formula; space group; functional; D(E_F) [per eV per atom]
Ag3 Mn3 S8 Ti1; R3̄m, #166; r²SCAN; 0.22
Y3AlN; Cmcm; r²SCAN; 0.37